* RbVCl6 in C2/m, no. 12: PBEsol (remark: doubtful) directional harmonic mean hole mass ⟨1/mh*⟩⁻¹ 1.488 mₑ
* Al4PAsBiSb in Pm, no. 6: LDA (remark: doubtful: the gap is so narrow that the bands may be inverted) directional harmonic mean hole mass ⟨1/mh*⟩⁻¹ 0.128 mₑ
* SrSiCl6 in Fm-3m, no. 225: r2SCAN (remark: doubtful) directional harmonic mean hole mass ⟨1/mh*⟩⁻¹ 2.197 mₑ
* MnCoF6 in R-3, no. 148: PBEsol (remark: doubtful) directional harmonic mean hole mass ⟨1/mh*⟩⁻¹ 2.827 mₑ
* ordered LiMg0.5Zn0.5N in R3m, no. 160: PBEsol+SOC directional harmonic mean hole mass ⟨1/mh*⟩⁻¹ 0.464 mₑ
* Cd5OTe4 in I-4m2, no. 119, at 2 gigapascals: PBEsol directional harmonic mean hole mass ⟨1/mh*⟩⁻¹ 0.632 mₑ
* ordered Mg0.25Cd0.25Zn0.5O in R3m, no. 160, biaxially strained by +3% in the (11-20) plane: SCAN directional harmonic mean hole mass ⟨1/mh*⟩⁻¹ 0.652 mₑ
* NaLiZnO2 in P3m1, -2.4% uniaxial strain along [0001]: LDA directional harmonic mean hole mass ⟨1/mh*⟩⁻¹ 1.034 mₑ, ΔE vs. the undeformed cell 2.486 meV atom⁻¹, uniaxial stress (tension positive) -2.786 GPa
* ZnNi2Br6 in P-31m, on the lattice of CdNi2Br6: r²SCAN+rVV10 (remark: doubtful) directional harmonic mean hole mass ⟨1/mh*⟩⁻¹ 1.108 mₑ
* PbBi2ZrO6 in R3, no. 146: PBEsol directional harmonic mean hole mass ⟨1/mh*⟩⁻¹ 0.956 mₑ
* C32H30O8S2 in P-1, no. 2, at 1 gigapascals: rVV10 (remark: doubtful) directional harmonic mean hole mass ⟨1/mh*⟩⁻¹ 5.340 mₑ
* LaYGeN2O2 in P3m1, no. 156: PBEsol directional harmonic mean hole mass ⟨1/mh*⟩⁻¹ 1.679 mₑ
* NaAg3HfTe4 in P-43m, +0.8% uniaxial strain along [001]: AK13 directional harmonic mean hole mass ⟨1/mh*⟩⁻¹ 0.747 mₑ
* alpha-nitrogen in Pa-3, no. 205: rev-vdW-DF2 (remark: doubtful) directional harmonic mean hole mass ⟨1/mh*⟩⁻¹ 7.371 mₑ
* CsICl6 in R-3, -4.5% biaxial strain in the (0001) plane, other dimensions held: PBEsol+D3(BJ) (remark: doubtful) directional harmonic mean hole mass ⟨1/mh*⟩⁻¹ 1.244 mₑ
* Li2CdSiS2Se2 in Fmm2, no. 42: OFR2 (remark: doubtful) directional harmonic mean hole mass ⟨1/mh*⟩⁻¹ 1.042 mₑ